Computed values

Crystal & Space group & System & Functional & Remark & Result \\
\hline
the gas-phase dissociative electron attachment e⁻ + TiCl(OH)3 → TiCl(OH)2⁻ + OH & - & - & PBE0-D3(BJ)//ωB97X-D3(BJ) & not checked against measurements; a ground state's spin is unsure & thermochemical threshold at 0 K 3.67 eV \\
non-crystalline In–Ga–Zn oxide with [In]:[Ga]:[Zn] = 2:1:3 & - & O atom (bonded to 1 Ga and 2 Zn; 2.84 Å from the defect) at an O vacancy (charge +2; the missing O was bonded to 1 In, 1 Ga and 2 Zn; nearest metals Zn at 2.1 Å, Zn at 2.2 Å, In at 2.4 Å, Ga at 2.5 Å and In at 3.0 Å) & DFT (r2SCAN) & such values missed their lab check; a learned potential made the glass & C_Q (e²qQ/h) of ¹⁷O -2.91 MHz; EFG asymmetry parameter η 0.73 \\
Al7BN8 & No. 8 & ruthenium atom occupying a boron lattice site (Ru(B)), atomically ordered alloy & hybrid DFT (HSE06) & less sure for a partly filled d or f shell; the host's gap may be too narrow & (+2/+1) defect level above the top of the valence band 0.61 eV; (+2/+1) defect level below the bottom of the conduction band 4.44 eV; (+1/0) defect level above the top of the valence band 2.23 eV; donor ionization energy (+1/0) 2.83 eV; acceptor ionization energy (0/−1) 2.80 eV; (0/−1) defect level below the bottom of the conduction band 2.25 eV \\
lone Mo adatom on an Pt-doped Mo(110) surface (1/4 of top-layer sites substituted) & - & - & r²SCAN+rVV10 & the added element's arrangement is assumed & ΔEex (exchange with a surface atom) -1.125 eV \\
reaction of adsorbed CH with adsorbed O to form adsorbed OH and adsorbed C on Ir(211) & - & - & RPBE//rev-vdW-DF2 & not checked against measurements & energy of reaction with all species adsorbed separately 0.39 eV \\
elementary step Ru(C2H5)Cl3* + H* → RuCl3* + C2H6* on Ru(0001) & - & - & rev-vdW-DF2 & this method missed its lab check; only an estimate, as no saddle converged; further bonds break past the saddle & barrier height from the separately adsorbed reactants 0.89 eV \\
interstitial O in a stack of amorphous HfO2 between W(110) electrodes with 6.2 more O per nm² & - & 8.5 Å from the electrode's outer plane at interface 1, in the amorphous HfO2, 8.8×10¹³ per cm² & hybrid DFT (HSE06) & one site in one model & q at EF of the electrode -2 e; Bader electron transfer from the defect to the electrode -0.84; shortest bond distance from the O atom, to a neighboring Hf 2.07 Å; net Bader charge of the O atom -1.36 e \\
the gas-phase dissociative ionization e⁻ + Si(OtBu)2 → Si(OtBu) + OtBu⁺ (rearranged) + 2 e⁻ & - & - & B2GP-PLYP-D3(BJ)//ωB97X-D3(BJ) & not checked against measurements & thermochemical threshold at 0 K 10.64 eV \\